DFT results

Crystal, Space group, Case, Functional, Density of states within about 0.2 eV of the Fermi energy [states/eV per atom], Average Fermi velocity [10⁵ m/s], Near-E_F spin polarization [%], Maximum local spin moment [μ_B]
VPtSi, F-43m, on the lattice of VNiSi, DFT (PBE), 0.719, 2.416, 44.23, 0.678